We ran r²SCAN on r²SCAN+rVV10 geometries on the adsorbed product of the step O-H* + O-Hf(OH)3* → (O)2Hf(OH)2* + H2O (earlier: HfCl4 binds at O-H and loses Cl as HCl, then H2O replaces the grafted group's Cl with OH, releasing HCl (three times)) on OH-terminated m-HfO<sub>2</sub>(-111) (terminal OH: 2.3 nm⁻², bridging OH: 2.3 nm⁻²) (surface concentration Γ = 0.76 nm⁻²) (remark: the product may have lower forms) and found that its ΔE<sub>vac</sub> relative to the adsorbate-free surface is -0.39 eV.